Simulation summary

| Compound | Case | Theory | Remark | Rhodium-carbon distance in the activated complex (bond being broken) [Å] | Transition-state imaginary-mode wavenumber with immobile slab atoms, sign dropped [cm⁻¹] | Bader charge on the adsorbate in the transition state (net) [e] | ZPE(TS) − ZPE(reactant state) [eV] |
|---|---|---|---|---|---|---|---|
| reaction Rh(acac)(cod)* → Rh(acac)* + cod* on Rh(211) precovered with 1.1 acac per nm² | 1.78 nm² cell, acac: acetylacetonate, cod: 1,5-cyclooctadiene | rev-vdW-DF2 | the barrier may be far too high, as the path may not begin at the reactant's lowest pose; close to its periodic image, so may depend on the cell's size; DFT didn't follow the whole path | 3.54 | 51 | -0.46 | -0.03 |